At the PBEsol on HSE06 geometries level, the point defect Ni_i in corundum (alumina) (charge +3, spin 1/2, about Ci symmetry, nucleus: Al with 6 O at 1.82 to 2.06 Å, 3.72 Å from the atom with the most spin, mean of 2 alike) (remark: the isotropic part lacks core polarization) shows an isotropic ²⁷Al hyperfine coupling a of 4.64 MHz and an axial ²⁷Al hyperfine coupling b (A∥ = a + 2b) of 1.08 MHz. At the DD-PBE0 on HSE06 geometries level, the point defect Os_Al in w-aluminum nitride (charge +2, spin 1/2, about Cs symmetry, nucleus: Al with 4 N at 1.85 to 1.98 Å, 2.99 Å from the atom with the most spin, mean of 2 alike) (remark: the isotropic part lacks core polarization) shows an isotropic ²⁷Al hyperfine coupling a of 21.0 MHz and an axial ²⁷Al hyperfine coupling b (A∥ = a + 2b) of 2.52 MHz.